Crystal, Symmetry, Case, Method, Remark, Result
La2SbS5, P-1, -, DFT-r2SCAN, -, ΔH_f -1.59 eV atom⁻¹
Ga2Se2S, No. 44, (110)-oriented surface, r2SCAN+rVV10, -, γ_surf 0.54 J m⁻²
Y2MnFeO6, No. 14, -, Boltzmann equation in r2SCAN+U, without scattering by spins, ratio of the largest to the smallest principal lattice thermal conductivity at 300 K in r2SCAN with a Hubbard U correction 1.48; lowest directional κ_L at 300 K (r²SCAN+U) 3.55 W/mK; orientation-averaged phonon thermal conductivity at T = 300 K from r²SCAN+U Boltzmann transport calculations 4.34 W/mK
CaFe2O4-type CaGa2O4, -, -, G0W0@r2SCAN, -, "theoretical E_g^dir (G0W0, no excitonic effects) 5.93 eV"
SrZnAsF, No. 129, -, DFT-r2SCAN, -, net magnetization 0.00 μB per atom
RbPtAg, No. 39, -, r2SCAN+rVV10, -, theoretical density 8.51 g cm⁻³; ΔE vs. competing phases 65 meV atom⁻¹; E_coh per atom 3.42 eV atom⁻¹; D(E_F) 0.16 per eV per atom
YOs2SiC, Cmcm, -, "the Boltzmann equation for a metal (on r2SCAN's electron-phonon coupling, with PBEsol's spin-orbit correction)", -, "electron mean free path λ at 300 K (r2SCAN, with any SOC correction) 3.9 nm; resistivity due to electron-phonon scattering at 300 K 50.70 micro-ohm cm; line resistivity at 8 nm linewidth and 300 K (square cross-section, r2SCAN with any spin-orbit coupling correction) 42.0 micro-ohm cm; electron Drude lifetime τ_D at T = 300 K from r2SCAN, with spin–orbit correction if any 9.6 fs; ratio of worst-direction to best-direction resistivity in r2SCAN, after any SOC correction 3.03; phonon-limited resistivity at 300 K along the most conductive direction (r2SCAN, with any spin-orbit correction) 32.47 micro-ohm cm"
SrZnPF, P4/nmm, -, "HSE06 with spin-orbit coupling where it matters, at 300 K", -, electron density-of-states effective mass (HSE06) 0.39 mₑ
CaGa10O16, No. 160, -, DFT-r2SCAN, -, "lattice thermal conductivity κ_a at 300 K from r2SCAN BTE calculations 3.91 W/mK; lattice thermal conductivity along the b axis at 300 K (BTE, r2SCAN) 3.91 W/mK; lattice thermal conductivity κ_L in the c direction at 300 K from the phonon BTE with the r2SCAN functional 5.32 W/mK; phonon mean-free-path at a normalised accumulated thermal conductivity of 0.5 at 300 K (Peierls–Boltzmann equation, r²SCAN) 28.3 nm; r2SCAN-BTE orientationally averaged lattice thermal conductivity at 300 K in the isotopically pure limit 4.39 W/mK; four-phonon scattering rate of heat-carrying phonons normalized to their total rate at 300 K (Boltzmann equation, r2SCAN functional) 10.7 %"
Na2SO3, No. 147, -, "strained cells' levels (r2SCAN, without spin-orbit coupling)", -, conduction-band deformation potential 0.6 eV
CdC2O4, P21/c, -, "Kwant, on bands from HSE06 with spin-orbit coupling", or less, reverse tunneling current at V_R = 0.3 V -6 log₁₀ of A/cm²
V3Se, No. 121, -, DFT-r2SCAN, the magnetic order is undecided, maximum local magnetic moment 0.24 Bohr magnetons; μ_0M_s 0.08 T; Fermi-level spin polarization magnitude 31 %; ferromagnetic stabilization energy relative to the lowest competing magnetic order 1 meV per magnetic atom
Hf3MnIr2, Cmmm, -, DFT-r2SCAN, -, inverse absorption coefficient α⁻¹ at 30.4 nm from time-dependent density functional theory 7.1 nm; inverse absorption coefficient α⁻¹ at 58.4 nm from time-dependent density functional theory 9.3 nm; R(30.4 nm) from TDDFT 3.8 %; R(58.4 nm) from TDDFT 16.8 %
LiBO2, No. 122, -, Slack's formula on r2SCAN's elastic constants, -, κ_lat at 300 K from Slack's equation 46.7 W/mK
ZrTa5C6, No. 12, -, linear response in r2SCAN, -, total EPC strength 0.81
SnO, No. 64, -, "HSE06 with spin-orbit coupling where it matters, averaged at 300 K, over all directions", -, average hole effective mass (HSE06) 0.80 mₑ